NiGeSe in P2₁3, no. 198; r2SCAN meta-GGA; volume per atom: 16.3 Å3/atom
VNbCrO₆ in P312, no. 149; GGA-PBE; formation energy per atom: -2.26 eV per atom